YRu2Cd3 [P6/mmm]; SG4; V/N 19.5 Å³ per atom
tetragonal Ti<sub>4</sub>MoCu<sub>3</sub> [P4/mmm], -2.4% uniaxial strain parallel to [100]; EAM (force field); strain energy 1.887 meV/atom; uniaxial stress (tension positive) -1.652 GPa
rhombohedral Mg<sub>3</sub>Y<sub>2</sub>O<sub>6</sub> [R3m]; MACE-MPA-0 (machine-learned potential); bulk modulus B 100 GPa
orthorhombic Mo<sub>2</sub>InGaO<sub>8</sub> [Imm2], at 5 gigapascals; PBEsol; net magnetization 0.15 Bohr magnetons per atom
rhombohedral Mg<sub>7</sub>CuO<sub>8</sub> [R-3m]; r2SCAN; V/N 9.3 Å³ per atom
tetragonal MnAu<sub>4</sub>Mg<sub>3</sub> [I4/mmm], +1.5% (001) biaxial strain; MS-PBEl; density of states within about 0.2 eV of the Fermi energy 0.323 states/eV per atom; near-E<sub>F</sub> spin polarization -14.77 %; largest on-site spin moment 4.124 μ_B
BaPbTi2O6 [Pmm2]; r2SCAN; ρ<sub>calc</sub> 6.922 g/cm3; average nearest-neighbor distance 2.045 angstrom; unit-cell parameter a 3.945 angstrom; lattice parameter b 7.878 angstrom; c-axis lattice parameter 4.139 angstrom; ⟨d<sub>NN</sub>⟩ (Ti site, 6-fold coordination) 2.014 angstrom
tetragonal BaMgCu [P4/nmm], +2% (001) biaxial strain; MS2; density of states within about 0.2 eV of the Fermi energy 0.795 states/eV per atom